Simulation summary

HfC (hafnium carbide) (#225), interstitial manganese diffusion | DFT (r2SCAN) | Bader charge of Mn (in the lowest state): 0.65 e | magnetic moment of Mn (in the lowest state): 2.34 μB | relaxation volume (in the lowest state): 18.7 Å³ | shortest Mn-C distance (in the lowest state): 1.95 Å | shortest Mn-Hf distance (in the lowest state): 2.36 Å
Mn atom dissolved interstitially in amorphous HfO2, q = +4, ensemble mean over amorphous models, lowest-energy site in each | DFT (r2SCAN) (remark: a learned potential made the glass) | Bader charge of Mn: 1.96 e | net spin moment: 3 μB
interstitial Mn in fluorinated silica glass (SiOF) containing 7% F, charge q = 0, average of all cells | DFT (r2SCAN) (remark: the glass is a bond-switching model; charge or spin leaves the guest in some cells) | Bader charge of Mn (at the transition state of migration): 1.34 e | net spin moment (at the transition state of migration): 5 μB | distance from Mn to its nearest atom (at the transition state of migration): 1.91 Å | strain energy of the glass (at the transition state of migration): 7.38 eV
Ru (ruthenium) (#194), decohesion at a (0001) layer of manganese atoms substituting for ruthenium, 1 Mn per 4 primitive in-plane unit cells (planar density 3.95 × 10¹⁴ cm⁻²), electrically neutral cell, fracture plane between layers 2.13 Å apart, Mn inside the crystal before fracture | DFT (r2SCAN) (remark: r2SCAN probably overstates the clean faces' magnetism) | Bader charge of Mn: 0.68 e | shortest Mn-Ru distance: 2.646 Å | magnetic moment of Mn: 3.08 μB | expansion normal to the sheet: -0.05 Å
Nb4N3 (#139), interstitial manganese diffusion | DFT (r2SCAN) | Bader charge of Mn (in the lowest state): -0.97 e | magnetic moment of Mn (in the lowest state): 0 μB | relaxation volume (in the lowest state): 12.2 Å³ | shortest Mn-Nb distance (in the lowest state): 2.21 Å